Simulation summary

Q: What does hybrid DFT (HSE06) give for MgSb2O6 (space group P-421m) (remark: doubtful: it includes the strain energy of another functional's geometry)?
A: The E − E(P42/mnm ordering) is 147.3 meV/atom.

Task: estimate the DFT (r2SCAN) result for Al2TeO6 (space group Cmmm) (remark: doubtful: it includes the strain energy of another functional's geometry).
Answer: E − E(P42/mnm ordering) 88.77 meV/atom